Simulation summary

At the r2SCAN level, a neutral Va_{Cu} center in ThUCu₄Si₄ [P4/mmm] shows a change in net magnetic moment per vacancy of 0.00 μ_B.

According to HSE06 with spin-orbit coupling where it matters, at 300 K, Mg₄Te₃S [P-43m] has a hole density-of-states effective mass (HSE06) of 1.57 m_0.

According to r2SCAN, the (1 1 0) face of Sc₂TaC₃ [Immm] has an E_surf of 1.92 J/m2.

At the HSE06 level, MgHgSe₂ [Pmn2₁] shows an atomic volume of 27.9 Å3/atom.

According to r2SCAN, TiPd₅Si [P4/mmm] has an atomic volume of 14.9 Å3/atom.

At the r²SCAN+rVV10 level, Na2Au3Bi5 [Cmc21] shows a heat of formation of -0.13 eV/atom.

At the HSE06 level, SiAsN₃ [P2₁] shows a calculated direct band gap of 5.01 eV and a calculated fundamental gap including spin–orbit effects of 4.82 eV.

At the r2SCAN level, a Hᵢ center in ScPd₇Si₂ [I4/mmm] shows a binding energy of a single interstitial H atom of -0.14 eV, a lattice volume expansion due to a single hydrogen interstitial of 1.8 Å3 and a total magnetic moment of the cell with one extra H atom relative to the pristine cell of 0.00 μ_B.